Computed values

We ran DD-PBE0 on HSE06 geometries on substitutional magnesium on the aluminum site paired with substitutional magnesium on the aluminum site (Mg_{Al}–Mg_{Al}) in wurtzite aluminum nitride (charge +1, spin 3/2, about C1 symmetry, nucleus: Al with 4 N at 1.86 to 1.91 Å, 3.74 Å from the atom with the most spin) and found that its ²⁷Al quadrupolar coupling constant is 5.36 MHz and its site spin magnetisation (Voronoi-cell integration) is -0.002 electrons.
When a vacancy on the aluminum sublattice paired with substitutional hafnium on the aluminum site (V_{Al}–Hf_{Al}) in sapphire (aluminum oxide) (charge -1, spin 1/2, about C1 symmetry, nucleus: Al with 6 O at 1.84 to 1.99 Å, 1.99 Å from the atom with the most spin) is calculated with PBEsol on HSE06 geometries, the ²⁷Al quadrupolar coupling constant is 3.61 MHz and the site spin magnetisation (Voronoi-cell integration) is -0.004 electrons.